trigonal Ga3PAsSb (P3m1) by PET-OMat-S (machine-learned potential) (remark: without LO-TO splitting) → highest zone-center phonon frequency 334 cm-1